Calculated properties

Task: estimate the r²SCAN shifted to the HSE06 gap result for BaPd(PO$_4$)$_2$ (space group R$\bar{3}$, #148).
Answer: n$_o$(589 nm) 2.18 and n$_c$(589 nm) 2.21